DFT results

compound & system & method & remark & shortest distance from the molecule's Cl to the surface's Hf [Å] & d_min(Hf_molecule–N_inhibitor) [Å] & shortest distance from the molecule's Hf to the surface's O [Å] & height of the precursor Hf atom above the topmost heavy atom of the undisturbed layer [Å] & Bader net charge of the adsorbate [e] \\
\hline
amorphous HfO2 with 6.7 OH per nm² & HfCl4 adsorbed on a full inhibitor layer of p-toluidine (bound by toluidine + OH* → C7H8N* + H2O; 4.2 per nm²), less one molecule per cell,, 1.19 nm² cell & r2SCAN+rVV10 & it binds more strongly between the inhibitors; one patch of a glass that a learned potential made & 2.67 & 2.23 & 2.08 & -3.6 & -0.27 \\